Calculated properties

* short-circuited Ir(001)/BaTiO3(001)/Ir(001) capacitor with a tetragonal P4mm film, 17-cation-plane film with BaO termination, fcc Ir electrodes coherently strained to the film, sharp interfaces, single domain: self-consistent HSE06 on r2SCAN+rVV10 geometries (remark: the same calculation in HSE06 missed its lab check; carriers spilled into the film in r2SCAN+rVV10, so barriers and fields reflect a pinned band edge, not the interface; a hybrid is unreliable in the metal) electron barrier Φe at the interface with negative bound polarization charge 0.08 eV, electron Schottky barrier height with polarization pointing toward the interface 1.41 eV, φBp at the interface where P points from the electrode into the film 3.27 eV, p-type Schottky barrier with polarisation pointing towards the interface 1.94 eV
* decomposition of chemisorbed or physisorbed CHCHCC to surface-bound CCHCC and H on Al/Ru-terminated RuAl(110): harmonic transition-state theory on r2SCAN+rVV10//rev-vdW-DF2 (remark: the same calculation in rev-vdW-DF2 missed its lab check on barriers; the slab's lower magnetic state isn't used) log10 of the forward rate coefficient in s⁻¹ at 200 °C 7.0, log10 of the forward rate coefficient in s⁻¹ at 300 °C 8.1, log10 of the forward rate coefficient in s⁻¹ at 400 °C 8.8, log10 kb (s⁻¹ per site, unit coverages) at 300 °C 6.5
* thermal ALD of Co on Co(0001) from Co(Me-amd)2, then O2, then CH3OH, doses: 10 Pa for 2 s then 100 Pa for 10 s then 100 Pa for 10 s, with 5 s purges, Me-amd: N,N'-dimethylacetamidinate: a mean-field microkinetic model on optB88-vdW//rev-vdW-DF2 (worse than guessing on published processes) (remark: this model missed its lab check; the model has no sink for the precursor's carbon, so any that stays limits growth; saturation is unsure, as dense layers rebuild the surface; self-limited growth) net Co growth per cycle at 300 °C 0.94 atoms/nm², net Co growth per cycle at 400 °C 1.8 atoms/nm²
* hydroxyl-terminated α-Al2O3(0001) (15.3 μ-OH/nm²), band of the C-H stretch of CH bonded to two C and Ru (5 modes per cell) at the reacting site after the step O-H* + RuCp2 → O-Ru(C5H5)* + CpH, slab model with a cell area of 1.4 nm²: r2SCAN+rVV10 (remark: the product may have lower forms) mean length of the bonds involved in the stretch 1.082 Å, bond-projected interatomic force constant in Cartesian coordinates 33.2 eV/Å²
* Si(100)-(2×1) surface with all dimers doubly occupied by F (one per dimer atom), one impact of a neutral 5 eV H atom, θ = 0°, impact point 0.1 Å from the uppermost Si atom, impact parameter 0.59 Å to an F at +1.5 Å and 0.10 Å to an Si at 0 Å relative to the top, Ts = 0 K, at the instant of maximum projectile force: RPBE on r2SCAN geometries (remark: not checked against measurements; one trajectory, not a mean) system potential energy measured from that of the unperturbed target and the free projectile 3.26 eV
* otherwise adsorbate-free AlAs(110) surface, reaction AsH2* → AsH* + H* (decomposition of an adsorbed fragment; the group's H moves to a surface As atom that is three or more bonds from its site) at two bonded surface atoms (Al-AsH2 and As-H), 1.36 nm² simulation cell: r2SCAN+rVV10 TS distance between the H and As atoms that become bonded 1.67 Å, transition-state interatomic distance of the As–H bond broken in the reaction 2.00 Å, lower bound on ν_imag at the transition state 394 cm^-1
* reaction Zr(CH3C(CH2)CH3)Cp2Cl* → ZrCp2Cl* + CH3C(CH2)CH3* on Al-terminated D023-ZrAl3(110): rev-vdW-DF2 (remark: this method puts whole depositions too far uphill) ΔE of reaction with adsorbates at infinite separation -0.67 eV
* low-cristobalite SiO2(101) with 4.9 single silanol groups per square nanometre, reaction O-Mn(iPr-amd)* + H2O → O-Mn(OH)* + HiPr-amd (co-reactant's ligand exchange; following O-H* + Mn(iPr-amd)2 → O-Mn(iPr-amd)* + HiPr-amd; the grafted Mn is bonded to one O and one OH of the surface; iPr-amd = N,N'-diisopropylacetamidinato), 1.63 nm² simulation cell: transition-state theory on rev-vdW-DF2//r2SCAN+rVV10 (remark: r2SCAN+rVV10 missed its lab check on barriers; a higher saddle may lie on the way; a lower path may exist; the products lie above the transition state; the saddle may be that of another motion) log10 of the rate constant in s⁻¹ from the adsorbed state at 300 °C 8.7, log10 of the rate constant in s⁻¹ from the adsorbed state at 400 °C 9.6
* a-InGaZnO (In:Ga:Zn = 2:3:1), O atom (neighbours Ga at 1.85 Å (which has 4 O), Ga at 1.91 Å (4 O), In at 2.29 Å (5 O); 1.82 Å from the defect) at an O vacancy (charge +2; the missing O was bonded to 1 In, 2 Ga and 1 Zn; nearest metals Ga at 1.9 Å, Ga at 2.2 Å, Zn at 2.3 Å, In at 2.7 Å and Ga at 3.0 Å), broadening of 1 eV, energy axis shifted so the ZnO peak matches experiment: r2SCAN with half a core hole (remark: such values missed their lab check; a learned potential made the glass) oxygen K-edge XAS onset (0.25 Mb cross-section threshold) 532.06 eV, center of gravity of the O K-edge absorption from 528 to 548 eV 538.80 eV, energy of the 1st of 5 peaks in the oxygen K-edge X-ray absorption spectrum 534.4 eV, O K-edge absorption peak energy (2nd of 5 peaks) 537.2 eV, energy position of peak 3 of 5 in the O K-edge absorption spectrum 539.8 eV, O K-edge XAS peak position (4th of 5 peaks) 543.7 eV
* clean (-111)-oriented slab of monoclinic ZrO2, top Zr atom (originally bonded to 6 O) carrying 2 OiPr (the surface has 2 H on its O atoms), in-plane supercell area: 1.33 nm2: r2SCAN+rVV10 Bader atomic charge of Zr 2.67 e, Σq_Bader over the ligands -1.40 e, distance the Zr atom is displaced outwards -0.03 Å, d_min(Zr–surface) 2.01 Å, number of remaining Zr–surface bonds 5
* amorphous ternary oxide containing indium and zinc in a mole ratio of 2 to 1, In atom (bonded to 6 O; 2.71 Å from the defect) at interstitial H (charge +1; as a hydroxyl; nearest metals In at 2.6 Å, In at 2.7 Å, In at 2.7 Å, Zn at 2.8 Å and In at 2.9 Å): r²SCAN (remark: such values missed their lab check, which had only other elements; a learned potential made the glass; includes a lasting rearrangement of the glass) QCC C_Q for In-115 99 MHz, EFG asymmetry parameter η 0.76
* adsorbate-free Mo(110), one impact of a neutral 35 eV Ar atom, at normal incidence, aiming point 0.1 Å from the highest Mo atom, line of incidence 0.10 Å from surface Mo and 1.47 Å from Mo at a depth of 2.1 Å, substrate at 0 K, when the force on the projectile peaks: RPBE on r2SCAN geometries (remark: not checked against measurements; one trajectory, not a mean) system potential energy measured from that of the unperturbed target and the free projectile 26.43 eV
* amorphous In-Ga-Zn oxide (In:Ga:Zn = 1:3:2), Ga atom (bonded to 4 O; 3.12 Å from the defect) at an O vacancy holding two H (charge +2; as one H on metal and a hydroxyl; the missing O was bonded to 1 Ga and 3 Zn; nearest metals Zn at 1.8 Å, Zn at 1.9 Å, Ga at 2.2 Å, Zn at 2.9 Å and Ga at 3.3 Å): HSE06 on r2SCAN geometries (remark: such values missed their lab check; a learned potential made the glass) nuclear quadrupole coupling constant C_Q of ⁷¹Ga 11.6 MHz
* one Re atom on free-standing monolayer 1H-WSe2 with O in place of one Se of the upper face, where it lands from below: r2SCAN+rVV10 Bader charge on the Re atom 0.44 e, m_Hirshfeld(Re) 0.42 Bohr magnetons, net magnetic moment (spin) 1 Bohr magnetons, distance of closest approach between Re and W atoms 2.23 Å, distance of closest approach between Re and Se atoms 2.35 Å
* O vacancy near the interface of HfO2/SiO2 on Si(001), a-HfO2 region, 1.8 Å from interface 3 (second interface of SiO2 with HfO2), 3-fold coordinated to Hf: TASK (remark: one site in one model; a lower structure may be missing; the same calculation in HSE06 missed its lab check) (+2/+1) charge transition level above the Si VBM 0.76 eV
* HfO2:Sn (Pca2₁, Sn on 6.25% of cation sites), (111) film, 0% biaxial strain, Hf30Sn2O64 SQS cell, homogeneous polarization switching with polar and spacer layers interchanged: r2SCAN+rVV10 volume per cation site (TS) 34.74 Å3, computed bandgap energy (at the transition state) 4.94 eV